Computed values

gallium(III) nitride (GaN), Fe at the Ga position, charge 0, spin 5/2, about C3v symmetry, nucleus: Ga with 4 N at 1.94 to 1.95 Å, 3.19 Å from the atom with the most spin, mean of 6 alike | PBEsol on HSE06 geometries (remark: the sign means little, as η is near 1) | ⁶⁹Ga nuclear quadrupole coupling eQV_zz/h -2.17 MHz